Simulation summary

| Formula | Space group | System | Functional | Remark | Result |
|---|---|---|---|---|---|
| Cu2ZnGa2S5 | Cm | -1.2% biaxial strain in the (010) plane | PBEsol | - | hole conductivity effective mass (directional harmonic mean) 0.641 m₀; strain energy 2.752 meV atom⁻¹; average of the two in-plane principal stresses (tension taken as positive) -1.891 GPa |
| K2PtBr6 | P4/mnc | +0.75% biaxial strain in the (001) plane | PBEsol | doubtful | hole conductivity effective mass (directional harmonic mean) 1.105 m₀ |
| ScZrTaO6 | P-31c | - | HLE17 | - | hole conductivity effective mass (directional harmonic mean) 1.338 m₀ |
| MgTl2CdF6 | P4/mmm | at 3 GPa | r2SCAN | doubtful | hole conductivity effective mass (directional harmonic mean) 0.876 m₀ |